Computed values

## monoclinic CoSi2Zr2 in C2/m
r2SCAN meta-GGA results
shortest Co–X distance (X in the first shell): 2.255 angstrom
longest Co–X distance (X = first-shell neighbor): 2.405 angstrom

## monoclinic Co2NiRu2 in P2/m
r2SCAN meta-GGA results
shortest Co–X distance (X in the first shell): 2.437 angstrom
longest Co–X distance (X = first-shell neighbor): 2.638 angstrom